[optPBE-vdW] trigonal Zr2HfSe3Te3 (space group P3m1), Bi substituting for Te (site 3 of 3), 1 out of 12 (remark: doubtful: it includes the strain energy of another functional's geometry): substitution energy = 1.51 eV
[r²SCAN+D3(BJ)+SOC] Ta2NbWSi8 (space group P2/m), V substituting for Ta (site 2 of 2), 1 in 8 (remark: doubtful: it includes the strain energy of another functional's geometry): substitution energy = 0.19 eV
[r2SCAN] L12 AlPt3, Cd substituting for Al, 1 out of 8: substitution energy = 2.03 eV
[HSE06] Ag6Zn6Sn (space group C2/m), Cu substituting for Ag (site 3 of 3), 1 in 12: substitution energy = 0.18 eV
[vdW-DF3-opt1] triclinic Al2CaBa2As4 (space group P-1), Hg substituting for Al, 1 out of 8 (remark: doubtful: it includes the strain energy of another functional's geometry): substitution energy = 1.11 eV
[PBEsol] trigonal WNb3Si2C6 (space group P3m1), Ta substituting for Nb (site 1 of 3), 1 out of 9: substitution energy = -0.20 eV
[AM05] ilmenite-type NbLiO3 (space group R-3), In substituting for Nb, 1 out of 8 (remark: doubtful: it includes the strain energy of another functional's geometry): substitution energy = 9.45 eV
[rMS-RPBEl] LaNi4Cu (space group F-43m), Co substituting for Cu, 1 in 4 (remark: doubtful: it includes the strain energy of another functional's geometry): substitution energy = 0.41 eV
[r2SCAN] cubic InAg2Mg (space group Fm-3m), Pt substituting for Ag, 1 out of 16: substitution energy = -1.45 eV
[r²SCAN+rVV10] CuAu-ordered CuInS2 (space group P-4m2), Mn substituting for Cu, 1 in 8: substitution energy = -0.07 eV
[HSE06] monoclinic Ti2La2SiO9 (space group C2/m), Mn substituting for Ti (site 1 of 2), 1 out of 4: substitution energy = 4.50 eV
[PET-MAD-S 1.6 (machine-learned potential)] skutterudite Ru4SrSb12, Ga substituting for Sb, 1 out of 24: substitution energy = 1.01 eV